1. gaseous TiCl3, name: titanium trichloride: binary-encounter-Bethe (BEB) theory on Hartree-Fock orbitals with an ωB97M-V threshold (remark: not checked against measurements) ⟨σ_ion v⟩ for Maxwellian electrons at kT_e = 2 eV 1.7e-16 m³/s, ⟨σ_ion v⟩ for Maxwellian electrons at kT_e = 3 eV 1.8e-15 m³/s, ⟨σ_ion v⟩ for Maxwellian electrons at kT_e = 5 eV 1.4e-14 m³/s
2. gaseous Nb(NtBu)(OH)3, name: (tert-butylimido)trihydroxoniobium: binary-encounter-Bethe (BEB) theory on G0W0 levels//ωB97X-D3(BJ) (remark: not checked against measurements) ⟨σ_ion v⟩ for Maxwellian electrons at kT_e = 2 eV 5.1e-16 m³/s, ⟨σ_ion v⟩ for Maxwellian electrons at kT_e = 3 eV 4.4e-15 m³/s, ⟨σ_ion v⟩ for Maxwellian electrons at kT_e = 5 eV 3e-14 m³/s, ⟨σ_ion v⟩ for Maxwellian electrons at kT_e = 10 eV 1.6e-13 m³/s
3. gaseous InCl3, name: indium trichloride: binary-encounter-Bethe (BEB) theory on Hartree-Fock orbitals with an ωB97M-V threshold (remark: not checked against measurements) ⟨σ_ion v⟩ for Maxwellian electrons at kT_e = 2 eV 1.7e-16 m³/s
4. gaseous ScCl3(NMe3), name: trichloro(trimethylamine)scandium: binary-encounter-Bethe (BEB) theory on Hartree-Fock orbitals with an ωB97M-V threshold (remark: not checked against measurements) ⟨σ_ion v⟩ for Maxwellian electrons at kT_e = 2 eV 3.2e-16 m³/s, ⟨σ_ion v⟩ for Maxwellian electrons at kT_e = 3 eV 3.3e-15 m³/s, ⟨σ_ion v⟩ for Maxwellian electrons at kT_e = 5 eV 2.5e-14 m³/s, ⟨σ_ion v⟩ for Maxwellian electrons at kT_e = 10 eV 1.4e-13 m³/s
5. gaseous SiO, name: silicon monoxide: binary-encounter-Bethe (BEB) theory on G0W0 levels//ωB97X-D3(BJ) (remark: not checked against measurements) ⟨σ_ion v⟩ for Maxwellian electrons at kT_e = 2 eV 8.6e-17 m³/s, ⟨σ_ion v⟩ for Maxwellian electrons at kT_e = 3 eV 8.6e-16 m³/s, ⟨σ_ion v⟩ for Maxwellian electrons at kT_e = 5 eV 6.2e-15 m³/s, ⟨σ_ion v⟩ for Maxwellian electrons at kT_e = 10 eV 3.3e-14 m³/s
6. gaseous RhCp(CO)(CNMe), name: carbonyl(cyclopentadienyl)(methyl isocyanide)rhodium: binary-encounter-Bethe (BEB) theory on G0W0 levels//ωB97X-D3(BJ) (remark: not checked against measurements) ⟨σ_ion v⟩ for Maxwellian electrons at kT_e = 2 eV 2e-15 m³/s, ⟨σ_ion v⟩ for Maxwellian electrons at kT_e = 3 eV 1.1e-14 m³/s, ⟨σ_ion v⟩ for Maxwellian electrons at kT_e = 5 eV 5.2e-14 m³/s, ⟨σ_ion v⟩ for Maxwellian electrons at kT_e = 10 eV 2.3e-13 m³/s
7. gaseous Hf(OEt)2, name: diethoxohafnium: binary-encounter-Bethe (BEB) theory on G0W0 levels//ωB97X-D3(BJ) (remark: not checked against measurements) ⟨σ_ion v⟩ for Maxwellian electrons at kT_e = 2 eV 2.3e-15 m³/s, ⟨σ_ion v⟩ for Maxwellian electrons at kT_e = 3 eV 1e-14 m³/s, ⟨σ_ion v⟩ for Maxwellian electrons at kT_e = 5 eV 4.3e-14 m³/s, ⟨σ_ion v⟩ for Maxwellian electrons at kT_e = 10 eV 1.7e-13 m³/s
8. gaseous OsMe, name: methylosmium: binary-encounter-Bethe (BEB) theory on G0W0 levels//ωB97X-D3(BJ) (remark: not checked against measurements) ⟨σ_ion v⟩ for Maxwellian electrons at kT_e = 2 eV 1.2e-15 m³/s, ⟨σ_ion v⟩ for Maxwellian electrons at kT_e = 3 eV 6.1e-15 m³/s, ⟨σ_ion v⟩ for Maxwellian electrons at kT_e = 5 eV 2.7e-14 m³/s, ⟨σ_ion v⟩ for Maxwellian electrons at kT_e = 10 eV 1.1e-13 m³/s